crystal & space group & case & functional & remark & result \\
\hline
Fe$_{2}$PtPd$_{2}$Ni$_{3}$ & Pmm2, no. 25 & - & GGA-PBE & - & magnetization M 1.15 Bohr magnetons per atom \\
Ga$_{6}$P$_{2}$NAs$_{3}$ & P31m, no. 157 & - & r²SCAN & doubtful: it includes the strain energy of another functional's geometry & enthalpy of formation -0.39 eV atom⁻¹ \\
ordered Ta$_{0.5}$Nb$_{0.5}$N & P$\bar{6}$m2, no. 187 & [0001] axis strained uniaxially by +1% & GGA-PBE & - & mean density of states in a window of roughly ±0.2 eV centred on E$_{F}$ 0.058 states/eV per atom; total energy per atom referenced to zero strain 2.320 meV/atom; uniaxial tensile stress (negative in compression) 7.274 GPa \\
ordered Si$_{0.5}$Sn$_{0.5}$ & Cm, no. 8 & - & GGA-PBE & - & enthalpy of formation 0.34 eV atom⁻¹ \\
Ba$_{3}$ZrTi$_{2}$O$_{9}$ & P4mm, no. 99 & +0.75% (001) biaxial strain & GGA-PBEsol & - & atomic volume 13.4 Å³ per atom \\
ordered Rb$_{0.75}$Li$_{0.25}$Ge & Pnma, no. 62 & keeping the K$_{3}$LiGe$_{4}$ lattice & HSE & - & calculated electronic band gap 1.80 eV \\
InGa$_{2}$AsSb$_{2}$ & Cm, no. 8 & [100] axis strained uniaxially by +2.4% & LDA & - & atomic volume 28.1 Å³ per atom \\
HfNbSe$_{4}$ & P2/m, no. 10 & at a pressure of 1 GPa & AM05 & - & calculated electronic band gap 0.00 eV \\
ordered PbS$_{0.5}$Se$_{0.5}$ & R$\bar{3}$m, no. 166 & - & r²SCAN & - & atomic volume 27.8 Å³ per atom \\
Si2CGe & Cm & -1.2% biaxial strain in the (010) plane & GGA-PBEsol & - & longest C bond length in the first coordination shell 2.077 Å; strain along the (010) plane normal 1.227 % \\
Nb2CN & R-3m & -1.5% biaxial strain in the (10-10) plane & GGA-PBEsol & - & mean density of states in a window of roughly ±0.2 eV centred on E$_{F}$ 0.318 states/eV per atom; average v$_{F}$ 7.314 10⁵ m/s; total energy per atom referenced to zero strain 9.501 meV/atom; average of the two in-plane principal stresses (tension taken as positive) -9.370 GPa \\
WSeTe & - & ultrathin sheet, biaxially strained in plane by +1.2% & r²SCAN+rVV10 & - & conduction band minimum below the vacuum level 3.77 eV \\